Crystal & Space group & Theory & Volume [Å³ per atom] \\
\hline
Mg$_{4}$Pd$_{7}$Si$_{6}$ & Im$\bar{3}$m, #229 & r2SCAN & 15.3 \\